First-principles data

reaction Ir(EtCp)(chd)(g) + 13/2 N2H4(g) → Ir(s) + 13 HCN(g) + 15 H2(g), chd: 1,3-cyclohexadiene by ωB97M-V with measured sublimation enthalpies (remark: this method missed its lab check) => reaction enthalpy at 298 K 11.14 eV
α-quartz silicon(IV) oxide (P3221, no. 154), pair made of F at the O position and H in an interstitial position (F_O–H_i), C1-symmetric defect with net charge 0 by r²SCAN => bond length H-Si (at the defect) 1.439 Å, bond length F-Si (at the defect) 1.582 Å, net spin moment 0 μB
a-In–Ga–Zn–O with cation ratio In:Ga:Zn = 5:1:3, In atom (neighbours O at 2.07, 2.18, 2.19, 2.29 and 2.47 Å; H at 1.83 Å; nearest metal Zn at 2.86 Å; 1.83 Å from the defect) at interstitial H (charge -1; as H on metal; nearest metals In at 1.8 Å, Zn at 1.9 Å, In at 2.3 Å, Ga at 2.5 Å and Zn at 3.4 Å) by LAK on r2SCAN geometries (remark: such values missed their lab check, which had only other elements; a learned potential made the glass; usually not the lowest form at this charge) => quadrupole coupling C_Q of ¹¹⁵In -290 MHz, field-gradient asymmetry η 0.01
monoclinic hafnium(IV) oxide (P21/c, no. 14), Rh in an interstitial position (Rh_i), in the q = +3 charge state by r²SCAN => Bader charge of O (one atom 3.4 Å from the defect's centre) -1.35 e, Bader charge of O (mean over 2 atoms 4.1 Å from the defect's centre) -1.35 e
the reaction CH3CH2CH2* → CH3CHCH2* + H* on Si-terminated Mo3Si(110) by rev-vdW-DF2 (remark: not checked against measurements) => reaction energy (each species adsorbed separately) 0.72 eV
a free-standing (111) film of 5 cation layers cut from polar orthorhombic (Pca21) Hf0.5Zr0.5O2, polar axis c, Hf and Zr in alternate planes, at +3% biaxial strain, with 1 × (OH⁻ added on the positive face and H⁺ added on the negative face) per 48 Å² cell by one-shot HSE06 on r2SCAN+rVV10 orbitals and geometries (remark: not checked against measurements; sensitive to the arrangement of H) => change in ionisation energy from the bare film (from the bulk band edge, mean of both faces) -0.44 eV
Al(CH3)Br2 dissociation into AlBr2 and CH3 on the Al-terminated (110) surface of γ-TiAl by harmonic transition-state theory on r2SCAN+rVV10//rev-vdW-DF2 (remark: the same calculation in rev-vdW-DF2 missed its lab check on barriers; the slab's lower magnetic state isn't used) => log10 of the forward rate constant in s⁻¹ (200 °C) 8.9, log10 of the forward rate constant in s⁻¹ (300 °C) 9.5, log10 of the forward rate constant in s⁻¹ (400 °C) 9.9, log10 of the backward rate constant in s⁻¹ (300 °C, per site at unit coverages) 11.4, log10 of the reaction probability per collision from the gas (300 °C) 0.0
NH2OH + Ti(OH)3(OTi(OH)3) → Ti(OH)3(ONH2) + Ti(OH)4 (in water), undissociated species, c = 1 mol/L, pure H2O as implicit solvent only by PBE0-D3(BJ)/SMD//B3LYP-D4 (remark: checked against only a few measurements) => Gibbs energy of reaction at 25 °C -14.2 kJ/mol
clean (110)-oriented RuAl surface, surface Ru atom (bonded to 6 Al and 4 Ru, and to C of the adsorbate; 0.1 Å above the adsorbate-free surface's top heavy atom) beside intact adsorbed Mo(CO)6, adsorption density 1.00 nm⁻² by RPBE ΔSCF on r2SCAN+rVV10 geometries (remark: its lab check passed, but had no case like this; at best metastable, as a reacted form is lower) => core-level Ru 3d5/2 binding-energy shift (relative to the substrate's own line) 0.50 eV
nickel monosilicide (NiSi) (Pnma, no. 62), yttrium impurity atoms dissolved, rich limits from the elemental reference phases or the onset of spontaneous vacancy formation, neglecting secondary compound phases by optB86b-vdW on r2SCAN geometries (remark: the same calculation in r2SCAN missed its lab check; this route is in doubt) => equilibrium activation energy of diffusion by Ni vacancies, from its most stable site (Ni-rich) 5.78 eV, equilibrium activation energy of diffusion by Ni vacancies, from its most stable site (Si-rich) 2.84 eV
amorphous Al2O3 with 7.2 OH per 100 Å² of surface, MoCl5 adsorbed on a full inhibitor layer of benzotriazole (bound by benzotriazole + OH* → C6H4N3* + H2O; 3.6 per nm²), less one molecule per cell,, slab cell with a surface area of 1.11 nm² by transition-state theory on rev-vdW-DF2//r2SCAN+rVV10 (remark: not checked against measurements; one patch of a glass that a learned potential made; the slab has a lower form; with estimated vibrations) => Arrhenius activation energy of molecular desorption (400 °C) 1.29 eV, log10 of the rate constant of molecular desorption in s⁻¹ (250 °C) 6.4, log10 of the rate constant of molecular desorption in s⁻¹ (400 °C) 9.2, log10 of the rate constant of molecular desorption in s⁻¹ (550 °C) 10.9
a-In–Ga–Zn–O with cation ratio In:Ga:Zn = 2:1:1, Ga atom (bonded to 4 O; 3.71 Å from the defect) at an O vacancy (charge 0; the missing O was bonded to 2 In and 1 Ga; nearest metals Ga at 1.6 Å, In at 1.9 Å, In at 2.6 Å, Zn at 2.7 Å and Zn at 2.9 Å) by r²SCAN (remark: not checked against measurements; a learned potential made the glass; with the core hole its sign may differ) => initial-state Ga 1s binding-energy shift (relative to its element's mean in the defect-free film) 0.38 eV, initial-state Ga 1s binding-energy shift (relative to the same atom without the defect) 0.15 eV
gas-phase dissociative attachment (e + AlBr3(C2H4) → C2H4 + AlBr3⁻) by CCSD(T)//ωB97X-D3(BJ) (remark: not checked against measurements) => thermochemical threshold energy at 0 K -1.05 eV
a 3-atom Au cluster on bare TiN(111), ending in Ti, unreacted with the surface by RPBE (remark: the same calculation in r2SCAN+rVV10 missed its lab check; the program warned about an electronic state; the slab's magnetism may be an artefact) => energy of the heaped or upright form less the flat-lying form 1.46 eV
gaseous LaCl2I, name: dichloroiodolanthanum by ωB97X-D3(BJ) => harmonic wavenumber (mode 2 of 6 in ascending order) 48 cm-1, harmonic wavenumber (mode 3 of 6 in ascending order) 62 cm-1, harmonic wavenumber (mode 4 of 6 in ascending order) 199 cm-1, harmonic wavenumber (mode 5 of 6 in ascending order) 333 cm-1, harmonic wavenumber (mode 6 of 6 in ascending order) 347 cm-1
wurtzite gallium mononitride, Ba at the Ga position (Ba_Ga), in the q = -1 charge state by HSE06 (partly with r2SCAN force constants) + T-matrix (remark: not checked against measurements; the defect's scattering is probably a little low; a weak resonance can come from the cell's size; from a small supercell, whose images affect the defect strongly) => resonant phonon-scattering frequency 2.3 THz
wurtzite Al0.75Sc0.25N:Ti with 12.5% cation-site substitution and 4.17% of cation sites vacant for charge compensation, fully relaxed, single Al28Sc12Ti6N48 SQS by r²SCAN => longitudinal sound speed along c at open circuit 8.25 km/s
MoOI(ads) on O-precovered Mo(110) with an O areal density of 6.2 × 10^14 cm⁻², lateral cell area: 1.12 nm² by rev-vdW-DF2 (remark: the layer rearranges into a higher form than its reference, and a lower one may exist) => net Bader charge on the adsorbate -1.06 e, work function change on adsorption -0.33 eV, highest harmonic wavenumber of the adsorbate 452 cm-1
non-defect Hf-O bond near the interface of a-Al2O3 covered by a-HfO2, 1.3 Å into the amorphous HfO2 from interface 1, total charge 0, reaction: Hf-O + H2 → Hf-H + H-O by HSE06 + transition-state theory with a kT/h prefactor (remark: one path at one site in one model; the bonds that change differ from those named; not checked against measurements) => log10 of the zero-point-corrected reverse rate per second (at 125 °C) 3.5, log10 of the zero-point-corrected reverse rate per second (at 400 °C) 7.6
gas-phase reaction Ge(NEt2)4 + HF → GeF(NEt2)3 + HNEt2 by transition-state theory on r2SCAN-D4//PBE0-D3(BJ) (remark: not checked against measurements; the reactants first form a complex; the barrier from the reactants' complex may be much higher) => log10 of the rate per molecule in s⁻¹ under 100 Pa of the co-reactant (200 °C) 2.8, log10 of the rate per molecule in s⁻¹ under 100 Pa of the co-reactant (300 °C) 2.6, log10 of the rate per molecule in s⁻¹ under 100 Pa of the co-reactant (400 °C) 2.5
AlH2Br on Al-terminated Al3Ti(110) by optB88-vdW//rev-vdW-DF2 (remark: the same calculation in rev-vdW-DF2 missed its lab check on binding energies) => harmonic free energy of adsorption at 10 Pa (200 °C) -0.58 eV, harmonic free energy of adsorption at 10 Pa (300 °C) -0.31 eV, harmonic free energy of adsorption at 10 Pa (400 °C) -0.05 eV
I⁻ formation from gaseous VI3 by electron-induced ion-pair dissociation, leaving VI2⁺ by PBE0-D3(BJ)//ωB97X-D3(BJ) (remark: not checked against measurements) => thermochemical threshold energy at 0 K 7.66 eV
CoCp2 adsorbed on bare Pt(111), coverage 0.94 per nm², intact by r2SCAN+rVV10 (remark: the program warned about an electronic state; at best metastable, as a reacted form is lower in r2SCAN+rVV10) => net Bader charge on the adsorbate 0.49 e, work function change on adsorption -2.27 eV, magnitude of the adsorbate's Hirshfeld spin moment 0.00 μB
adsorbed cyclo-CCCH2CH2CCHCH2CH on the (211) surface of rhodium by rev-vdW-DF2 (remark: this method missed its lab check) => formation energy (against CH4(g) and H2(g)) 7.16 eV
RhF4* -> RhF3* + F* on RhSi(011) with the MnP structure, Si-terminated, in the b < a < c setting by harmonic transition-state theory on optB88-vdW//rev-vdW-DF2 (remark: the same calculation in rev-vdW-DF2 missed its lab check on barriers; the saddle is mainly another motion than the bond's breaking; further bonds break past the saddle) => log10 of the forward rate constant in s⁻¹ (200 °C) 12.1, log10 of the forward rate constant in s⁻¹ (300 °C) 12.1, log10 of the forward rate constant in s⁻¹ (400 °C) 12.2, log10 of the backward rate constant in s⁻¹ (300 °C, per site at unit coverages) 2.4
interstitial O in a stack of monoclinic HfO2(010) between Mo(110) electrodes with 5.6 more O per nm², interface 1, 3.8 Å between the defect and the outermost electrode plane, in m-phase HfO2, 9.4·10¹³ cm⁻² by r²SCAN (remark: one site in one model; the defect moves or rebonds away from this site) => number of Bader electrons that the electrode gains from the defect -0.96, Bader charge of the O atom -1.34 e, length of the O atom's shortest bond, to Hf 2.07 Å
V(001)/P4mm-KNbO3(001)/V(001) junction in short circuit, 17 cation planes thick, ending in NbO2, bcc V strained to fit the film, abrupt single-domain model, at the interface that the polarization points away from by r2SCAN+rVV10 (remark: not checked against measurements; the electrode is strained by up to 5.8%) => distance from the film's outermost cations to the electrode's first plane 2.09 Å, buckling of the electrode's first plane 0.01 Å, Bader charge of the nearer half of the electrode 3.57 e/nm², mean Bader charge of the film's outermost O -1.27 e, greatest height of the film's O beyond its outermost cations 0.12 Å
wurtzite AlN alloyed with Zn and Ti at 8.33% and 8.33% of the cation sites, respectively, (0001) film, -3% biaxial strain, one Al40Zn4Ti4N48 SQS, single-domain by r2SCAN+rVV10 (remark: not checked against measurements) => piezoelectric constant e33 1.09 C/m², piezoelectric constant e31 -0.76 C/m², piezoelectric constant e15 -0.48 C/m², piezoelectric constant e31,f of a clamped film -1.08 C/m²
gaseous Mo(CO)(NO)⁻, anion of: carbonyl(nitrosyl)molybdenum by ωB97M-V//ωB97X-D3(BJ) (remark: spin-contaminated) => ground-state spin multiplicity 1
A15 IrMo3 by HSE06 (remark: not checked against measurements; the lattice has imaginary phonons at 295 K in one or more functionals) => product ρλ of resistivity and mean free path (constant mean free path) 10.5 ×10⁻¹⁶ Ω m²
adsorbed Ni(CO)3 on NiAl(110) (mixed Al/Ni termination, Al(CH3) precoverage 5.3 nm⁻²), lateral cell area: 0.94 nm² by r2SCAN+rVV10//rev-vdW-DF2 (remark: the same calculation in rev-vdW-DF2 missed its lab check on clean surfaces) => formation energy (against Ni(s), CH4(g), H2O(g) and H2(g)) 5.35 eV, change in adsorption energy from the clean surface (positive if weaker) 0.19 eV
β-trisilicon tetranitride (P63/m, no. 176), Cr at the Si position (Cr_Si), charge 0, spin 1, about Cs symmetry, nucleus: Si with 4 N at 1.73 Å, 3.04 Å from the atom with the most spin by PBEsol on HSE06 geometries => net spin on the atom (in its Voronoi cell) 0.005 electrons